DFT-PBE run on Fe₃Cd₉Si [P6₃/mmc, No. 194] finished: calculated lowest unoccupied minus highest occupied band energy on the Brillouin-zone sampling grid (can exceed the band gap, 0 if smaller than 0.1 eV) = 0.00 eV
DFT-PBE run on LuMnC₂ [Pnma, No. 62] finished: calculated lowest unoccupied minus highest occupied band energy on the Brillouin-zone sampling grid (can exceed the band gap, 0 if smaller than 0.1 eV) = 0.00 eV
DFT-PBE run on Ni₂GaGe₃ [C222₁, No. 20] finished: calculated lowest unoccupied minus highest occupied band energy on the Brillouin-zone sampling grid (can exceed the band gap, 0 if smaller than 0.1 eV) = 0.00 eV
DFT-PBE run on Tb₃Fe₇C₂ [P6₃/mmc, No. 194] (remark: 4f levels left out) finished: calculated lowest unoccupied minus highest occupied band energy on the Brillouin-zone sampling grid (can exceed the band gap, 0 if smaller than 0.1 eV) = 0.00 eV
PBE+U run on Ba₅Ta₂V₂O₁₅ [P3̄m1, No. 164] finished: calculated lowest unoccupied minus highest occupied band energy on the Brillouin-zone sampling grid (can exceed the band gap, 0 if smaller than 0.1 eV) = 1.40 eV
DFT (r2SCAN) run on CaCr₇O₁₂ [Im3̄, No. 204] finished: calculated lowest unoccupied minus highest occupied band energy on the Brillouin-zone sampling grid (can exceed the band gap, 0 if smaller than 0.1 eV) = 0.00 eV
DFT (r2SCAN) run on Cr3PO7 [R3m] finished: calculated lowest unoccupied minus highest occupied band energy on the Brillouin-zone sampling grid (can exceed the band gap, 0 if smaller than 0.1 eV) = 0.17 eV
DFT-PBE run on Lu2MnFe3 [P3m1] finished: calculated lowest unoccupied minus highest occupied band energy on the Brillouin-zone sampling grid (can exceed the band gap, 0 if smaller than 0.1 eV) = 0.00 eV
PBE+U run on Sr₃V₂AlO₉ [Cm, No. 8] finished: calculated lowest unoccupied minus highest occupied band energy on the Brillouin-zone sampling grid (can exceed the band gap, 0 if smaller than 0.1 eV) = 0.78 eV
PBE+U run on pyrochlore Tm₂Mn₂O₇ (remark: 4f levels left out) finished: calculated lowest unoccupied minus highest occupied band energy on the Brillouin-zone sampling grid (can exceed the band gap, 0 if smaller than 0.1 eV) = 1.08 eV
DFT-PBE run on SrCo9Pb2 [P4/mbm] finished: calculated lowest unoccupied minus highest occupied band energy on the Brillouin-zone sampling grid (can exceed the band gap, 0 if smaller than 0.1 eV) = 0.00 eV
PBE+U run on LiAgCr₂O₄ [P6₃/mmc, No. 194] finished: calculated lowest unoccupied minus highest occupied band energy on the Brillouin-zone sampling grid (can exceed the band gap, 0 if smaller than 0.1 eV) = 2.14 eV